Calculated properties

Task: estimate the AM05 result for Sr2TeSe5 (Cmm2).
Answer: volume 26 Å3/atom

Q: What does r²SCAN give for KHg4Bi2As (P4/mmm) (remark: doubtful: it relaxed to a cell whose proportions differ from the given one's by over 8%)?
A: The volume is 31 Å3/atom.